First-principles data

r²SCAN+rVV10 on rescaled r²SCAN geometries predicts that diffusion of interstitial chlorine in Mo2C (Pbcn) (remark: not checked against measurements; the lowest interstitial has a host atom off its site, which may take a high barrier to reach; in the undisturbed crystal it would dissolve less, bind to vacancies more strongly and perhaps move faster; the small cell strains the saddle, raising its energy; reaching this path from the most stable site may cost more) has a classical (010) in-plane migration barrier (no ZPE) of 2.25 eV and an Em in the (010) plane (incl. r2SCAN ZPE) of 2.23 eV.

r²SCAN+rVV10 on rescaled r²SCAN geometries predicts that Br migration by the interstitial mechanism in TiSi2 (Cmcm) (at rest Br takes a site of Si and pushes that atom out) (remark: not checked against measurements; the lowest interstitial has a host atom off its site, which may take a high barrier to reach; the small cell strains the saddle, raising its energy; one hop wasn't confirmed by a DFT saddle, so a barrier may be higher; a lower path may have been missed; reaching this path from the most stable site may cost more) has a classical (010) in-plane migration barrier (no ZPE) of 1.59 eV and an Em in the (010) plane (incl. r2SCAN ZPE) of 1.58 eV.